r2SCAN predicts that BaMgPt [Pnma, No. 62] has a Pt-site V$_{zz}$ of 14.0 ×10²¹ V/m² and a Pt-site field-gradient asymmetry parameter of 0.98.
r2SCAN predicts that Ni3IrZn [P21/c] has an Ir-site V$_{zz}$ of 2.97 ×10²¹ V/m², an Ir-site field-gradient asymmetry parameter of 0.77, an Ir quadrupolar coupling constant C$_{Q}$ (absolute value) of 58.6 MHz and a position of the highest-frequency peak in the iridium NQR spectrum of 32.1 MHz.
r2SCAN gives ZrNiAuAl [P6$_{3}$mc, No. 186] an Au-site V$_{zz}$ of -2.35 ×10²¹ V/m², an Au-site field-gradient asymmetry parameter of 0.00, an Au quadrupolar coupling constant C$_{Q}$ (absolute value) of 31.0 MHz and a position of the highest-frequency peak in the gold NQR spectrum of 15.5 MHz.
r2SCAN gives Y$_{3}$Ru$_{2}$Pt [P4/mmm, No. 123] a Pt-site V$_{zz}$ of -16.4 ×10²¹ V/m² and a Pt-site field-gradient asymmetry parameter of 0.00.
r2SCAN+rVV10 predicts that Sn$_{3}$IrS$_{8}$ [R-3m, No. 166] has an Ir-site V$_{zz}$ of 6.43 ×10²¹ V/m², an Ir-site field-gradient asymmetry parameter of 0.00, an Ir quadrupolar coupling constant C$_{Q}$ (absolute value) of 127 MHz and a position of the highest-frequency peak in the iridium NQR spectrum of 63.4 MHz.
r2SCAN gives Ru$_{2}$Ir [Pnma, No. 62] an Ir-site V$_{zz}$ of -1.43 ×10²¹ V/m², an Ir-site field-gradient asymmetry parameter of 0.20, an Ir quadrupolar coupling constant C$_{Q}$ (absolute value) of 28.2 MHz and a position of the highest-frequency peak in the iridium NQR spectrum of 14.2 MHz.
r2SCAN gives MgHg(SO$_{4}$)$_{2}$ [C2/m, No. 12] a Hg-site V$_{zz}$ of -40.7 ×10²¹ V/m² and a Hg-site field-gradient asymmetry parameter of 0.32.
r2SCAN gives La$_{3}$Au$_{2}$In [P4/mmm, No. 123] an Au-site V$_{zz}$ of 1.83 ×10²¹ V/m², an Au-site field-gradient asymmetry parameter of 0.00, an Au quadrupolar coupling constant C$_{Q}$ (absolute value) of 24.2 MHz and a position of the highest-frequency peak in the gold NQR spectrum of 12.1 MHz.